First-principles data

- amorphous InGaZnO4 with 6.9 OH groups/nm², surface O atom (bonded to Ga and In, and to Zr of the adsorbate; 0.4 Å below the adsorbate-free surface's top heavy atom) beside reacted Zr(NEtMe)4 (turned into C12H33N4Zr (with H from the slab, on Ga and O)), 0.43 nm⁻² coverage: r2SCAN+rVV10 (remark: one small patch, and a learned potential made the glass; the surface is metastable, as it has a lower form; other products may be lower) d(O–Ga) 1.91 angstrom, d(O–In) 2.06 angstrom, O(surface)-Zr(adsorbate) bond distance 2.18 angstrom